DFT results

We ran GGA-PBEsol on the (110) face of K<sub>3</sub>BP<sub>2</sub> (space group C2/c, no. 15) (thickness t = 12.3 Å) and found that its EA is 1.41 eV.
We ran HSE03 on a sheet of MoMgF<sub>6</sub> (space group C2/m, no. 12) (2-layer stack) and found that its EA is 5.57 eV.
When the (010) surface of Ga3PAs2 (space group Cc) (17.8 Å film) is calculated with rSCAN, the EA is 4.12 eV.
When a sheet of TiP<sub>2</sub>S<sub>6</sub> (space group R3, no. 146) (thickness 1 layer) is calculated with LDA, the EA is 5.00 eV.
When the (0001) face of ilmenite-type sodium manganese trichloride (thickness t = 12.3 Å) is calculated with r²SCAN, the EA is 3.71 eV.
When a sheet of CoTeMoO6 (space group P21212) (2 layers) is calculated with r²SCAN (remark: not the ground state), the EA is 4.91 eV.
We ran r²SCAN on the (010) surface of Al4PAsSb2 (space group Cm) (6.2 Å film) and found that its EA is 4.97 eV.
When the (010) surface of Ge2Bi2Se5 (space group Cm) (11.5 Å film) is calculated with r²SCAN+rVV10, the EA is 3.79 eV.
We ran HISS on the (11-20) face of potassium hydrosulfide (space group R3m, no. 160) (thickness t = 7.4 Å) and found that its EA is 1.38 eV.
We ran GGA-PBEsol on the (010) surface of InGaAsSb (space group Cm) (10.8 Å film) and found that its EA is 4.11 eV.
We ran GGA-PBEsol on a (110) film of copper gallium telluride (t ≈ 8 Å, outermost Te atoms replaced with Se) and found that its EA is 4.00 eV.
When the (010) surface of KZrSe2F (space group P21/m) (5.7 Å film) is calculated with HSE06, the EA is 3.68 eV.
When a sheet of copper aluminum ditelluride (space group Pm, no. 6) (2-layer stack) is calculated with r²SCAN+D3(BJ)+SOC, the EA is 3.30 eV.
When the (100) surface of Cs4RhO4 (space group I4/m) (4.3 Å film) is calculated with WC (remark: not the ground state), the EA is 0.67 eV.
We ran GGA-PBEsol on the (001) surface of SrSnS2 (space group P21/m) (11.8 Å film) and found that its EA is 2.24 eV.
When the (010) face of AuScBaS<sub>3</sub> (space group P2<sub>1</sub>/m, no. 11) (thickness t = 7.8 Å) is calculated with r²SCAN, the EA is 3.17 eV.
We ran r²SCAN+rVV10 on the (001) surface of Ca3CrN3 (space group Cmcm) (12.5 Å film) (remark: doubtful) and found that its EA is 2.86 eV.
When a (100) film of strontium tellurate (t ≈ 8 Å, outermost O atoms replaced with S) is calculated with HSE06, the EA is 5.49 eV.
When the (010) face of BeCsBr<sub>3</sub> (space group Cmc2<sub>1</sub>, no. 36) (thickness t = 21.4 Å) is calculated with N12-SX (remark: doubtful: the cells may differ in a second way, such as a distortion that only some of them made, so their differences needn't come from the stated change), the EA is 1.35 eV.
We ran r²SCAN on the (11-20) face of BiCuS<sub>2</sub> (space group R-3m, no. 166) (thickness t = 10.4 Å) and found that its EA is 4.17 eV.
We ran r²SCAN on the (100) surface of LiAgMoO4 (space group I-4) (12.6 Å film) and found that its EA is 3.97 eV.
We ran GGA-PBEsol on the (100) face of Cs<sub>2</sub>AsF<sub>5</sub> (space group I4mm, no. 107) (thickness t = 6.6 Å) and found that its EA is 1.61 eV.
We ran HISS on a sheet of CrGe<sub>2</sub>F<sub>6</sub> (space group P-1, no. 2) (thickness 1 layer) and found that its EA is 1.22 eV.
When the (010) face of monocalcium aluminate (space group P2<sub>1</sub>/m, no. 11) (thickness t = 5.7 Å) is calculated with r²SCAN, the EA is 1.20 eV.